{"compound": "Li8Pb3", "space_group": "R-3m", "method": "r2SCAN", "modulus of elasticity in shear [GPa]": 22.0, "E [GPa]": 52.0, "Poisson ratio": 0.18, "ρ_calc [g/cm^3]": 5.41, "bulk modulus B [GPa]": 27.3, "universal anisotropy index A^U": 3.0}